DFT results

Q: What does r2SCAN+rVV10 give for Ba<sub>6</sub>RhN (C2/m)?
A: The modulus of elasticity in shear is 7.7 GPa, the E is 19.7 GPa, the Poisson coefficient is 0.27, the calculated density is 4.47 g/cm^3, the bulk modulus under hydrostatic loading is 13.2 GPa and the universal elastic anisotropy (A<sub>U</sub>) is 1.9.